Calculated properties

At the PBEsol on r2SCAN geometries level, bismuth impurity atoms dissolved in TaN (tantalum nitride) in P-6m2, No. 187 (rich limits set by the pure elements or spontaneous vacancies, ignoring other compounds) (remark: the same calculation in r2SCAN missed its lab check; this route is in doubt) shows an equilibrium activation energy Q for diffusion via Ta vacancies in the Ta-rich limit, measured from its lowest-energy site of 6.77 eV, a Q (V_N mechanism, equilibrium, Ta-rich, from the most stable site) of 10.25 eV, a Q (V_Ta mechanism, equilibrium, N-rich, from the most stable site) of 4.11 eV and an equilibrium activation energy Q for diffusion via N vacancies in the N-rich limit, measured from its lowest-energy site of 18.26 eV.
According to PBEsol on r2SCAN geometries, chromium impurity atoms dissolved in Ta<sub>2</sub>C (tantalum hemicarbide) in P-3m1, No. 164 (rich limits set by the pure elements or spontaneous vacancies, ignoring other compounds) (remark: the same calculation in r2SCAN missed its lab check) has an equilibrium activation energy Q for diffusion via Ta vacancies in the Ta-rich limit, measured from its lowest-energy site of 8.72 eV and a Q (V_Ta mechanism, equilibrium, C-rich, from the most stable site) of 7.72 eV.